DFT results

Formula, Symmetry, Theory, Density [g/cm³], Energy above competing phases [meV/atom], Cohesive energy [eV/atom], States at Fermi level [per eV per atom]
CuCoGa4S8, C2, r2SCAN, 3.84, 52, 3.80, 0.23